Simulation summary

## Ga6Mg5O14 (P-1)
r²SCAN results
atomic volume: 10 Å^3/atom

## ZnCuLaAs2 (P3m1)
r²SCAN results
atomic volume: 21 Å^3/atom